Simulation summary

## Si(100)-(2×1), with one H on each dimer atom, etch step (*Si)2(*SiH)SiH + Br2(g) → (*Si)2SiHBr + *SiHBr (Br2 breaking the Si-Si dimer bond), 1.18 nm² cell
r²SCAN+rVV10 results
length of the new Si-Br bond in the product (shorter of two): 2.23 Å
length of the new Si-Br bond in the product (longer of two): 2.23 Å